formula  symmetry  case  theory  result
cubic perovskite ScRh₃B  -  -  r2SCAN+rVV10  density ρ 8.91 g/cm3; energy above the convex hull of competing phases -22 meV per atom; atomization energy per atom 6.39 eV atom⁻¹; N(EF) 0.66 per eV per atom
K2AgAs  Cmcm  (100) surface  the study of adsorption in HSE06+D4 (starting from r2SCAN's structures)  CO adsorption energy (HSE06+D4) -0.37 eV